DFT results

α-GeSe [Pnma], Te on Se's site, with the pure elements as reservoirs
functional: rev-vdW-DF2 with HSE06 band edges
remark: not checked against measurements
ΔHf (EF = E_VBM + Eg/2): 0.50 eV
most stable charge state with the Fermi level at midgap: 0.00 e

rutile SnO2 [P42/mnm], Pt on Sn's site, with the pure elements as reservoirs
functional: r2SCAN with HSE06 band edges
remark: not checked against measurements
ΔHf (EF = E_VBM + Eg/2): 3.89 eV
most stable charge state with the Fermi level at midgap: 0.00 e

zinc-blende AlP [F-43m], Au on Al's site, with the pure elements as reservoirs
functional: HSE
remark: not checked against measurements
ΔHf (EF = E_VBM + Eg/2): 3.24 eV
most stable charge state with the Fermi level at midgap: -1 e
formation energy (charge +1, Fermi level at VBM): 3.20 eV
formation energy (charge 0, Fermi level at VBM): 3.39 eV
formation energy (charge -1, Fermi level at VBM): 4.38 eV
formation energy (charge -2, Fermi level at VBM): 5.98 eV

C-type Dy2O3, Ar interstitial (Ar_i), Δμi = 0 for all elements, relative to the elemental phases
functional: r2SCAN with HSE06 band edges
remark: a lower state may be missing; the guest's 4f shell is frozen; not checked against measurements
ΔHf (EF = E_VBM + Eg/2): 4.10 eV
most stable charge state with the Fermi level at midgap: 0.00 e

AlInP2 [P-4m2], Al-site Sr (SrAl), Δμi = 0 for all elements, relative to the elemental phases
functional: r2SCAN with HSE06 band edges
remark: not converged with the cell's size; not checked against measurements
ΔHf (EF = E_VBM + Eg/2): 0.91 eV
most stable charge state with the Fermi level at midgap: -1 e

cristobalite-like GeSe2 [I-42d], Ir on Ge's site, in the growth that favours it most, with chemical potentials relative to the elements of -1.35 eV for Ir and -0.9 eV for Ge
functional: r2SCAN+rVV10 with HSE06 band edges
remark: not checked against measurements
ΔHf (EF = E_VBM + Eg/2): 2.38 eV

rhombohedral BaTiO3 [R3m], Li on Ba's site, with the pure elements as reservoirs
functional: HSE
remark: not checked against measurements
ΔHf (EF = E_VBM + Eg/2): 3.67 eV
most stable charge state with the Fermi level at midgap: -1 e
formation energy (charge +3, Fermi level at VBM): 2.20 eV
formation energy (charge +1, Fermi level at VBM): 3.92 eV
formation energy (charge -1, Fermi level at VBM): 5.75 eV

zinc-blende ZnS [F-43m], Zn-site Ag (AgZn), Δμi = 0 for all elements, relative to the elemental phases
functional: r2SCAN with HSE06 band edges
remark: not checked against measurements
ΔHf (EF = E_VBM + Eg/2): 2.00 eV
most stable charge state with the Fermi level at midgap: -1 e

Al7BN8 [Cm], Al-site Ru (RuAl), at the 4b lattice site of an ordered alloy, with 4 nitrogen neighbours averaging 1.90 Å from the site, atoms exchanged with the pure elemental phases
functional: r2SCAN with HSE06 band edges
remark: not checked against measurements
ΔHf (EF = E_VBM + Eg/2): 6.13 eV
most stable charge state with the Fermi level at midgap: 0.00 e

rhombohedral perovskite AlLaO3, O-site Br (BrO), Δμi = 0 for all elements, relative to the elemental phases
functional: rev-vdW-DF2 with HSE06 band edges
remark: not converged with the cell's size; not checked against measurements
ΔHf (EF = E_VBM + Eg/2): 6.89 eV
most stable charge state with the Fermi level at midgap: 1 e

Bi3SbTe6 [R-3m], Ru interstitial (Ru_i), ordered structure, atoms exchanged with the bulk elements
functional: r2SCAN+rVV10 with HSE06 band edges
remark: a lower state may be missing; not checked against measurements
ΔHf (EF = E_VBM + Eg/2): 1.62 eV
most stable charge state with the Fermi level at midgap: 2 e

galena (PbS), S-site Ge (GeS), Δμi = 0 for all elements, relative to the elemental phases
functional: rev-vdW-DF2 with HSE06 band edges
remark: a lower state may be missing; not checked against measurements
ΔHf (EF = E_VBM + Eg/2): 2.58 eV
most stable charge state with the Fermi level at midgap: -2 e

zinc-blende AlAs [F-43m], interstitial Mn, with the pure elements as reservoirs
functional: HSE
remark: a lower state may be missing; a hybrid suits this metal reservoir poorly; not checked against measurements
ΔHf (EF = E_VBM + Eg/2): 0.98 eV
most stable charge state with the Fermi level at midgap: 2 e
formation energy (charge +2, Fermi level at VBM): -1.11 eV
formation energy (charge +1, Fermi level at VBM): 0.34 eV
formation energy (charge 0, Fermi level at VBM): 2.29 eV

Al8SbAs7 [F-43m], Mo interstitial (Mo_i), ordered structure, atoms exchanged with the bulk elements
functional: rev-vdW-DF2 with HSE06 band edges
remark: a lower state may be missing; not checked against measurements
ΔHf (EF = E_VBM + Eg/2): 2.84 eV
most stable charge state with the Fermi level at midgap: 1 e

AlGaSb2 [P-4m2], Al-site Ba (BaAl), ordered structure, atoms exchanged with the bulk elements
functional: HSE
remark: not checked against measurements
ΔHf (EF = E_VBM + Eg/2): 1.16 eV
most stable charge state with the Fermi level at midgap: -1 e
formation energy (charge +1, Fermi level at VBM): 0.98 eV
formation energy (charge 0, Fermi level at VBM): 1.33 eV
formation energy (charge -1, Fermi level at VBM): 1.71 eV

Ge4Se3S [P-1], Pd interstitial (Pd_i), ordered structure, atoms exchanged with the bulk elements
functional: HSE
remark: a lower state may be missing; a hybrid suits this metal reservoir poorly; not checked against measurements
ΔHf (EF = E_VBM + Eg/2): 0.08 eV
most stable charge state with the Fermi level at midgap: 0.00 e
formation energy (charge +2, Fermi level at VBM): -0.47 eV
formation energy (charge +1, Fermi level at VBM): -0.24 eV
formation energy (charge 0, Fermi level at VBM): 0.08 eV

stibnite Sb2S3 [Pnma], interstitial P, with the pure elements as reservoirs
functional: HSE
remark: a lower state may be missing; not checked against measurements
ΔHf (EF = E_VBM + Eg/2): 1.09 eV
most stable charge state with the Fermi level at midgap: 3 e
formation energy (charge +3, Fermi level at VBM): -1.67 eV
formation energy (charge +1, Fermi level at VBM): 0.29 eV
formation energy (charge -1, Fermi level at VBM): 2.52 eV
formation energy (charge -3, Fermi level at VBM): 5.73 eV

rock-salt PbSe [Fm-3m], Cr interstitial (Cr_i), Δμi = 0 for all elements, relative to the elemental phases
functional: rev-vdW-DF2 with HSE06 band edges
remark: a lower state may be missing; not checked against measurements
ΔHf (EF = E_VBM + Eg/2): 1.47 eV
most stable charge state with the Fermi level at midgap: 1 e

HfZrO4 [Cmmm], interstitial Ag, with the pure elements as reservoirs
functional: rev-vdW-DF2 with HSE06 band edges
remark: a lower state may be missing; not checked against measurements
ΔHf (EF = E_VBM + Eg/2): 3.54 eV
most stable charge state with the Fermi level at midgap: 1 e

GaAl3P4 [P-43m], Re on Al's site, an ordered alloy, with the pure elements as reservoirs
functional: HSE
remark: a hybrid suits this metal reservoir poorly; not checked against measurements
ΔHf (EF = E_VBM + Eg/2): 3.35 eV
most stable charge state with the Fermi level at midgap: 0.00 e
formation energy (charge +2, Fermi level at VBM): 2.28 eV
formation energy (charge +1, Fermi level at VBM): 2.48 eV
formation energy (charge 0, Fermi level at VBM): 3.35 eV
formation energy (charge -1, Fermi level at VBM): 5.46 eV

inverse spinel SnZn2O4 [P4122], C interstitial (C_i), Δμi = 0 for all elements, relative to the elemental phases
functional: HSE
remark: a lower state may be missing; not checked against measurements
ΔHf (EF = E_VBM + Eg/2): 1.34 eV
most stable charge state with the Fermi level at midgap: 4 e
formation energy (charge +4, Fermi level at VBM): -5.28 eV
formation energy (charge +2, Fermi level at VBM): -0.93 eV
formation energy (charge 0, Fermi level at VBM): 5.17 eV

CdMg3Te4 [P-43m], Cd-site Mo (MoCd), ordered structure, atoms exchanged with the bulk elements
functional: rev-vdW-DF2 with HSE06 band edges
remark: not checked against measurements
ΔHf (EF = E_VBM + Eg/2): 3.70 eV
most stable charge state with the Fermi level at midgap: 1 e

2H-MoTe2 [P63/mmc], K interstitial (K_i), Δμi = 0 for all elements, relative to the elemental phases
functional: r2SCAN+rVV10 with HSE06 band edges
remark: a lower state may be missing; not converged with the cell's size; not checked against measurements
ΔHf (EF = E_VBM + Eg/2): 0.84 eV
most stable charge state with the Fermi level at midgap: 1 e

Ge4SeS3 [P-1], Ge-site W (WGe), ordered alloy phase, 2i site with 3 S in the first coordination shell, ⟨d⟩ = 2.44 Å, atoms exchanged with pure-element reservoirs
functional: HSE
remark: a hybrid suits this metal reservoir poorly; not checked against measurements
ΔHf (EF = E_VBM + Eg/2): 1.71 eV
most stable charge state with the Fermi level at midgap: 0.00 e
formation energy (charge +1, Fermi level at VBM): 0.91 eV
formation energy (charge 0, Fermi level at VBM): 1.71 eV
formation energy (charge -1, Fermi level at VBM): 2.79 eV
formation energy (charge -2, Fermi level at VBM): 4.11 eV

alpha-Ga2O3, Ga-site Er (ErGa), Δμi = 0 for all elements, relative to the elemental phases
functional: r2SCAN with HSE06 band edges
remark: the guest's 4f shell is frozen; not checked against measurements
ΔHf (EF = E_VBM + Eg/2): -3.10 eV
most stable charge state with the Fermi level at midgap: 0.00 e

Zn3MgSe4 [P-43m], Zn-site Ru (RuZn), ordered structure, atoms exchanged with the bulk elements
functional: r2SCAN with HSE06 band edges
remark: not checked against measurements
ΔHf (EF = E_VBM + Eg/2): 3.25 eV
most stable charge state with the Fermi level at midgap: 0.00 e

ZnMgO2 [Pmc21], Zn-site Y (YZn), ordered structure, atoms exchanged with the bulk elements
functional: HSE
remark: a hybrid suits this metal reservoir poorly; not checked against measurements
ΔHf (EF = E_VBM + Eg/2): -4.60 eV
most stable charge state with the Fermi level at midgap: 1 e
formation energy (charge +1, Fermi level at VBM): -6.53 eV

A-type La2O3, La-site B (BLa), Δμi = 0 for all elements, relative to the elemental phases
functional: rev-vdW-DF2 with HSE06 band edges
remark: not checked against measurements
ΔHf (EF = E_VBM + Eg/2): 4.06 eV
most stable charge state with the Fermi level at midgap: 0.00 e

AlGa3P4 [P-43m], P-site Te (TeP), ordered structure, atoms exchanged with the bulk elements
functional: rev-vdW-DF2 with HSE06 band edges
remark: not checked against measurements
ΔHf (EF = E_VBM + Eg/2): 0.98 eV
most stable charge state with the Fermi level at midgap: 1 e

tellurobismuthite (Bi2Te3), Te-site Se (SeTe), 3a site, 6-fold coordinated by Bi, average neighbour distance 3.27 Å, with elemental reservoirs
functional: rev-vdW-DF2 with HSE06 band edges
remark: not checked against measurements
ΔHf (EF = E_VBM + Eg/2): -0.24 eV
most stable charge state with the Fermi level at midgap: 0.00 e

Al2MgO4 spinel [Fd-3m], Pt interstitial (Pt_i), Δμi = 0 for all elements, relative to the elemental phases
functional: r2SCAN with HSE06 band edges
remark: a lower state may be missing; not checked against measurements
ΔHf (EF = E_VBM + Eg/2): 8.30 eV
most stable charge state with the Fermi level at midgap: 0.00 e

BiSbTe3 [P2/m], Sb-site Sc (ScSb), ordered structure, atoms exchanged with the bulk elements
functional: HSE
remark: an unsure finite-size correction; a hybrid suits this metal reservoir poorly; not checked against measurements
ΔHf (EF = E_VBM + Eg/2): -3.26 eV
most stable charge state with the Fermi level at midgap: 0.00 e
formation energy (charge 0, Fermi level at VBM): -3.26 eV